crystal	symmetry	case	method	remark	depth of the deepest anion vacancy level from the nearest band edge (HSE06) [eV]	HSE06 donor charge transition level below the conduction band minimum [eV]
orthorhombic Hg₂CdTeSe₂	Cmc2₁, no. 36	vacant Se site (Va_Se)	a hydrogen-like model (on r2SCAN+rVV10's band mass)	a hydrogen-like estimate	0.01	0.00